{"compound": "ruthenium metal (Ru)", "space_group": "P63/mmc", "system": "brittle cleavage on a (0001) plane containing an interstitial hydrogen layer, 3.95 H atoms/nm² (1 per 4 primitive surface cells), charge-neutral supercell, cleaved between atomic layers 2.13 Å apart", "method": "r2SCAN+rVV10 on r2SCAN geometries", "change in relaxed ideal work of fracture per H atom (energy at the new surface minus that in the bulk, negative if embrittling) [eV]": -0.98, "relative change in relaxed work of separation with respect to the pure crystal [%]": -9.4}
{"compound": "aluminum (Al)", "space_group": "Fm-3m", "system": "brittle cleavage on a (111) plane containing an interstitial hydrogen layer, 7.26 H atoms/nm² (1 per 2 primitive surface cells), charge-neutral supercell, cleaved between atomic layers 2.30 Å apart", "method": "r2SCAN", "change in relaxed ideal work of fracture per H atom (energy at the new surface minus that in the bulk, negative if embrittling) [eV]": -0.62, "relative change in relaxed work of separation with respect to the pure crystal [%]": -38.3}
{"compound": "cobalt (Co)", "space_group": "P63/mmc", "system": "brittle cleavage on a (0001) plane containing an interstitial hydrogen layer, 6.37 H atoms/nm² (1 per 3 primitive surface cells), charge-neutral supercell, cleaved between atomic layers 1.98 Å apart", "method": "RPBE on rescaled PBEsol geometries", "change in relaxed ideal work of fracture per H atom (energy at the new surface minus that in the bulk, negative if embrittling) [eV]": -0.66, "relative change in relaxed work of separation with respect to the pure crystal [%]": -17.0}
{"compound": "copper (Cu)", "space_group": "Fm-3m", "system": "brittle cleavage on a (111) plane containing an interstitial hydrogen layer, 6.03 H atoms/nm² (1 per 3 primitive surface cells), charge-neutral supercell, cleaved between atomic layers 2.06 Å apart", "method": "r2SCAN+rVV10 on r2SCAN geometries", "change in relaxed ideal work of fracture per H atom (energy at the new surface minus that in the bulk, negative if embrittling) [eV]": -0.75, "relative change in relaxed work of separation with respect to the pure crystal [%]": -19.5}
{"compound": "silicon (Si)", "space_group": "Fd-3m", "system": "brittle cleavage on a (111) plane containing an interstitial hydrogen layer, H areal density 15.61 nm⁻², i.e. 2 per 2D primitive cell, uncharged cell, interlayer spacing 2.36 Å at the cut", "method": "r2SCAN+rVV10 on r2SCAN geometries", "remark": "not checked against measurements; the guests by themselves already part the crystal", "change in relaxed ideal work of fracture per H atom (energy at the new surface minus that in the bulk, negative if embrittling) [eV]": -1.32, "relative change in relaxed work of separation with respect to the pure crystal [%]": -97.4, "relaxed cleavage energy (sum over both faces) [J m-2]": 0.090}
{"compound": "germanium (Ge)", "space_group": "Fd-3m", "system": "brittle cleavage on a (111) plane containing an interstitial hydrogen layer, H areal density 7.16 nm⁻², i.e. 1 per 2D primitive cell, uncharged cell, interlayer spacing 2.46 Å at the cut", "method": "r2SCAN", "remark": "not checked against measurements; the guests' form in the crystal is probably only metastable", "change in relaxed ideal work of fracture per H atom (energy at the new surface minus that in the bulk, negative if embrittling) [eV]": -1.97, "relative change in relaxed work of separation with respect to the pure crystal [%]": -92.9, "relaxed cleavage energy (sum over both faces) [J m-2]": 0.173}